Simulation summary

[DFT (r2SCAN)] cubic rhodium aluminide (Pm-3m, No. 221), Ru in solid solution, rich limits from the elemental reference phases or the onset of spontaneous vacancy formation, neglecting secondary compound phases (remark: this method missed its lab check): equilibrium activation energy of diffusion by Rh vacancies, from its most stable site (Rh-rich) = 6.03 eV, equilibrium activation energy of diffusion by Rh vacancies, from its most stable site (Al-rich) = 4.25 eV